Simulation summary

When the gas-phase DI channel e⁻ + GeCl₂I₂ → 2e⁻ + GeClI₂⁺ + Cl is calculated with ωB97M-V//ωB97X-D3(BJ) (remark: not checked against measurements), the thermochemical threshold at 0 K is 11.46 eV.
When the gas-phase dissociative ionization e⁻ + IrMe → Ir + CH3⁺ + 2 e⁻ is calculated with r2SCAN-D4//ωB97X-D3(BJ) (remark: not checked against measurements), the thermochemical threshold at 0 K is 13.03 eV.
We ran r2SCAN-D4//ωB97X-D3(BJ) on the dissociative (e,2e) ionization of gas-phase Al(NH₂) to Al⁺ and neutral NH₂ (remark: not checked against measurements) and found that its thermochemical threshold at 0 K is 10.33 eV.
We ran B2GP-PLYP-D3(BJ)//ωB97X-D3(BJ) on the gas-phase dissociative ionization e⁻ + IrF2(NH2) → IrF(NH2) + F⁺ + 2 e⁻ (remark: not checked against measurements; a ground state's spin is unsure; spin-contaminated) and found that its thermochemical threshold at 0 K is 21.21 eV.
We ran B2GP-PLYP-D3(BJ)//ωB97X-D3(BJ) on the gas-phase ion-pair formation e⁻ + AlMe3(NHMe2) → AlMe3⁻ + HNMe2⁺ + e⁻ (remark: not checked against measurements) and found that its thermochemical threshold at 0 K is 9.48 eV.
When the gas-phase dissociative ionization e⁻ + Et2S2 → CH3CH2SSCH2 + CH3⁺ + 2 e⁻ (parent molecule: diethyl disulfide) is calculated with B2GP-PLYP-D3(BJ)//ωB97X-D3(BJ) (remark: not checked against measurements), the thermochemical threshold at 0 K is 13.25 eV.
We ran ωB97M-V//ωB97X-D3(BJ) on the dissociative attachment of a free electron to (CH₂SiH₃)₂ (gas phase, products SiH₃CHCH₂SiH₃⁻ and H) (parent molecule: 1,4-disilabutane) (remark: not checked against measurements) and found that its thermochemical threshold at 0 K is 2.97 eV.
When the gas-phase dissociative electron attachment e⁻ + Ni(EtCp) → Ni⁻ + EtCp is calculated with r2SCAN-D4//ωB97X-D3(BJ) (remark: not checked against measurements), the thermochemical threshold at 0 K is 1.66 eV.